potassium copper arsenide KCu4As2 (space group R-3m), (0001) face by r2SCAN (remark: on (0001), next to As and K) → H2 dissociation barrier starting from the gas-phase molecule at the r2SCAN level 1.347 eV, r2SCAN TS energy for H2 dissociation relative to the gas-phase molecule and clean surface 1.35 eV
barium cerium oxide Ba2Ce2O5 (space group Pbam), (010) face by r2SCAN (remark: on (010), next to Ba, Ce and O) → H2 dissociation barrier starting from the gas-phase molecule at the r2SCAN level 0.37 eV, DFT-r2SCAN energy of side-by-side H2 dissociation products 0.20 eV, r2SCAN TS energy for H2 dissociation relative to the gas-phase molecule and clean surface 0.37 eV
CrSi2-type TaGe2, (10-11) face by r2SCAN (remark: on (10−11), next to Ge and Ta) → H2 dissociation barrier starting from the gas-phase molecule at the r2SCAN level 0.32 eV, r2SCAN TS energy for H2 dissociation relative to the gas-phase molecule and clean surface 0.32 eV, DFT-r2SCAN energy of side-by-side H2 dissociation products -0.11 eV
Mg-In compound Mg2In (space group P-62m), (11-21) face by r2SCAN (remark: on the MgIn side of (11−21), next to Mg) → H2 dissociation barrier starting from the gas-phase molecule at the r2SCAN level 0.607 eV, DFT-r2SCAN energy of side-by-side H2 dissociation products -0.46 eV, r2SCAN TS energy for H2 dissociation relative to the gas-phase molecule and clean surface 0.61 eV
CrB-type TaB, (010) face by r2SCAN (remark: on (010), nearest to Ta) → H2 dissociation barrier starting from the gas-phase molecule at the r2SCAN level 0.01 eV, DFT-r2SCAN energy of side-by-side H2 dissociation products -2.07 eV
ScSe2S (space group Cmcm), (010) face by r2SCAN (remark: on (010), nearest to Se) → H2 dissociation barrier starting from the gas-phase molecule at the r2SCAN level 2.078 eV, DFT-r2SCAN energy of side-by-side H2 dissociation products 1.14 eV, r2SCAN TS energy for H2 dissociation relative to the gas-phase molecule and clean surface 2.08 eV
gold indium telluride AuInTe2 (space group I-42m), (001) face by r2SCAN (remark: on (001), next to Au) → H2 dissociation barrier starting from the gas-phase molecule at the r2SCAN level 1.032 eV, DFT-r2SCAN energy of side-by-side H2 dissociation products 0.83 eV, r2SCAN TS energy for H2 dissociation relative to the gas-phase molecule and clean surface 1.03 eV
copper cobalt oxide Cu2CoO5 (space group C2/c), (10-1) face by r2SCAN (remark: on (10−1), nearest to O) → H2 dissociation barrier starting from the gas-phase molecule at the r2SCAN level 0.347 eV, r2SCAN TS energy for H2 dissociation relative to the gas-phase molecule and clean surface 0.35 eV
Mg-Pd-Al compound MgPdAl6 (space group P4/mmm), (001) face by r2SCAN (remark: on (001), next to Al and Mg) → H2 dissociation barrier starting from the gas-phase molecule at the r2SCAN level 0.49 eV, r2SCAN TS energy for H2 dissociation relative to the gas-phase molecule and clean surface 0.49 eV
La4Sb2Te (space group I-42d), (001) face by the study of a molecule's splitting in DFT (r2SCAN, on a path from the gas that only a learned potential relaxed) (remark: on the second side of (001)) → H2 dissociation barrier starting from the gas-phase molecule at the r2SCAN level 0 eV
BaAu11Zn (space group C2/m), (001) surface by r2SCAN (remark: on the Au side of (001), next to Au) → H2 dissociation barrier starting from the gas-phase molecule at the r2SCAN level 0.74 eV, DFT-r2SCAN energy of side-by-side H2 dissociation products 0.19 eV, r2SCAN TS energy for H2 dissociation relative to the gas-phase molecule and clean surface 0.74 eV
MgZn3Te4 (space group P-43m), (100) surface by r2SCAN (remark: on (100), nearest to Te and Zn) → H2 dissociation barrier starting from the gas-phase molecule at the r2SCAN level 1.289 eV, DFT-r2SCAN energy of side-by-side H2 dissociation products 0.94 eV, r2SCAN TS energy for H2 dissociation relative to the gas-phase molecule and clean surface 1.29 eV
Mn-Sn compound Mn5Sn3 (space group P6_3/mcm), (0001) face by r2SCAN (remark: on (0001), next to Mn) → H2 dissociation barrier starting from the gas-phase molecule at the r2SCAN level 0.275 eV, ΔE‡_diss(H2*, r²SCAN) 0.37 eV, r2SCAN TS energy for H2 dissociation relative to the gas-phase molecule and clean surface 0.28 eV, DFT-r2SCAN energy of side-by-side H2 dissociation products -0.23 eV
titanium chromium aluminum carbide TiCr2AlC2 (space group P6_3/mmc), (0001) face by the study of a molecule's splitting in DFT (r2SCAN, on a path from the gas that only a learned potential relaxed) (remark: on the Cr side of (0001)) → H2 dissociation barrier starting from the gas-phase molecule at the r2SCAN level 0 eV
tungsten manganese boride WMn2B4 (space group Immm), (112) face by r2SCAN (remark: on (112), with the saddle 0.25 eV below the gas) → H2 dissociation barrier starting from the gas-phase molecule at the r2SCAN level 0 eV
hafnium zirconium nitride Hf3ZrN (space group Pmn2_1), (010) face by the study of a molecule's splitting in DFT (r2SCAN, on a path from the gas that only a learned potential relaxed) (remark: on (010)) → H2 dissociation barrier starting from the gas-phase molecule at the r2SCAN level 0 eV